SiPCl (No. 1), uniaxial strain ∥ [001]: +1.6% by HSE06@PBE => calculated minimum direct band gap 1.472 eV
HfGeO4 (Cmmm) by PBE => ε_s 22.1